Calculated properties

bare Ru(0001), reaction Hf(NMe2)4 → C8H23HfN4* + H* (by C-H scission; Hf(NMe2)4 = tetrakis(dimethylamido)hafnium) at a full inhibitor layer of butanoic acid (bound by nPrCOOH → C4H7O2* + ½ H2; 6.3 per nm²), less one molecule per cell,, 1.57 nm² cell by optB88-vdW//r2SCAN+rVV10 (remark: not checked against measurements; a product has no bond to the surface, and might desorb) → ΔE, separated reactants → adsorbed products 0.58 eV
the reaction CH2NCH* → CH2N* + CH* on Al-terminated θ-CuAl2(001) by RPBE//rev-vdW-DF2 (remark: not checked against measurements) → ΔE of reaction with adsorbates at infinite separation -0.74 eV
OH-terminated amorphous HfO2 (6.7 OH nm⁻²), reaction O-H* + HfCp2Me2 → O-Hf(C5H5)Me2* + CpH (HfCp2Me2 = bis(cyclopentadienyl)dimethylhafnium) at a full inhibitor layer of acetic acid (bound by AcOH + OH* → C2H3O2* + H2O; 6.7 per nm²), less one molecule per cell,, 1.19 nm² supercell by r2SCAN+rVV10 (remark: not checked against measurements; a surface atom is drawn up, over an unknown barrier; one patch of a glass that a learned potential made) → ΔE, separated reactants → adsorbed products -0.48 eV, energy of the separated products relative to the separated reactants -0.14 eV
hydroxylated wurtzite ZnO(0001) with 5.6×10¹⁴ cm⁻² bridging OH groups, reaction O-H* + O-GaEt2* → (O)2GaEt* + C2H6 (later ligand exchange; following O-H* + GaEt3 → O-GaEt2* + C2H6; the grafted Ga is bonded to one O and one OH of the surface), 1.08 nm² surface cell by ωB97M-V//r2SCAN+rVV10 (remark: not checked against measurements; may be largely strain; the polar slab has an unscreened field) → energy of reaction to the separated products 0.91 eV, reaction energy to the adsorbed products, before desorption 0.54 eV, desorption energy E_des (gaseous product) 0.37 eV
*Al(C2H5)2 + *CoCl2 → *Al(C2H5)2Cl + *CoCl on the mixed Al/Co-terminated CoAl(110) surface by optB88-vdW//rev-vdW-DF2 (remark: this method puts whole depositions too far uphill; the program warned about an electronic state) → ΔE of reaction with adsorbates at infinite separation -0.35 eV
Rh(111) with 1.0 Cl/nm² on the terrace, etch step *RhCl2 + *Cl → RhCl3(g) (the Rh is an adatom, and takes Cl from the terrace), 0.99 nm² surface cell by r2SCAN+rVV10 (remark: not checked against measurements; r2SCAN+rVV10's magnetism here may be an artefact; the open-shell product is less sure) → E_rxn to the isolated products 5.59 eV, desorption energy of the product molecule 5.20 eV, product desorption energy from the most stable adsorption geometry found 5.27 eV
OH-terminated amorphous SiO2 (4.1 OH nm⁻²), reaction [C4H9O3P]H* + MoOCl4 → [C4H9O3P]MoOCl3* + HCl at a full inhibitor layer of butylphosphonic acid (bound by BuPO3H2 + OH* → PC4H10O3* + H2O; 3.4 per nm²), 1.45 nm² supercell by r2SCAN+rVV10 (remark: not checked against measurements; a chelated product may be lower; one patch of a glass that a learned potential made; the slab has a lower form) → energy of the separated products relative to the separated reactants -0.05 eV
reaction Ni(cyclo[C(CHCH3)CHCHCHCH])(EtCp)* → Ni(EtCp)* + cyclo[C(CHCH3)CHCHCHCH]* on Ni(111) by optB88-vdW//rev-vdW-DF2 (remark: this method puts whole depositions too far uphill) → ΔE of reaction with adsorbates at infinite separation -0.51 eV